Simulation summary

Ce3Pb4Sn3 (Cmmm, #65) / r2SCAN meta-GGA / N(EF): 0.61 per eV per atom
C4Hf4Nb (I4/m, #87) / r2SCAN meta-GGA (remark: metallic, and in good metals electrons carry most of the heat) / Pugh ratio (K/G): 1.50 / vl: 5.88 km/s / shear-wave speed cs: 3.49 km/s / average acoustic velocity: 3.87 km/s / Debye temperature (ΘD): 483 K / theoretical minimum κL: 1.3 W/(m·K)
FeInPt6 (P4/mmm, #123) / r2SCAN meta-GGA / In 5p orbital occupancy per atom: 2.1 / In 5p-band center vs. EF (occupied states): -4.78 eV
MnRuSi2 (Pmma, #51) / r2SCAN meta-GGA / magnetic moment per atom: 0.17 μB/atom
RuSn2Y5 (Pnma, #62) / r2SCAN meta-GGA / average volume per atom: 27.1 Å3/atom
Fe6Sn6Y (P6/mmm, #191) / r2SCAN meta-GGA / (ρλ)_max (worst transport axis): 28.1 ×10⁻¹⁶ Ω m²
BrCaCl3Rb2 (Immm, #71) / r²SCAN+rVV10 shifted to the HSE06 gap / refractive index for 589 nm light polarised parallel to the a-axis: 1.61 / b-axis refractive index at 589 nm: 1.62 / refractive index at 589 nm for light polarized along c: 1.61
InRhSc (P-62m, #189) / r2SCAN meta-GGA / optical reflectivity R at 450 nm: 52 % / optical reflectivity R at 550 nm: 47 % / optical reflectivity R at 633 nm: 47 % / optical reflectivity R at 650 nm: 46 %
CY4 (P-3m1, #164) / r2SCAN meta-GGA / N(EF): 0.67 per eV per atom
Au2BiCa5 (I4/mcm, #140) / r2SCAN meta-GGA / total spin magnetic moment with spin-orbit coupling: 0.28 μB per formula unit
Mo2O4Zn (Fd-3m, #227) / r²SCAN+U / density of states effective mass for electrons: 0.50 m₀ / Nc at room temperature: 8.9e+18 cm⁻³ / CB1–CB2 separation within the CBM spin channel: 0.60 eV / effective mass of holes: 2.6 m₀ / mdh*: 2.4 m₀ / effective valence band density of states (300 K): 9.4e+19 cm⁻³
C8H12Cl2N6O4 (C2/c, #15) / r²SCAN+rVV10 / formation energy from the elements: -0.44 eV atom⁻¹
BaCuCm2O5 (P4/mbm, #127) / r2SCAN meta-GGA / formation energy from the elements: -2.79 eV atom⁻¹
MgMn3P4Rh3 (P-6m2, #187) / r2SCAN meta-GGA (remark: metallic, and in good metals electrons carry most of the heat) / Pugh ratio (K/G): 1.95 / vl: 5.93 km/s / shear-wave speed cs: 3.27 km/s / average acoustic velocity: 3.65 km/s / Debye temperature (ΘD): 452 K / theoretical minimum κL: 1.2 W/(m·K)
Ca2Pd4AuSn3 (P-4m2) / r2SCAN meta-GGA / CIELAB lightness L*: 82 / a* coordinate in CIELAB color space: 5 / b* (CIELAB color): 13 / CIELAB chroma C*: 14
Ga2ScZn (Cmcm, #63) / r2SCAN meta-GGA / average volume per atom: 17.1 Å3/atom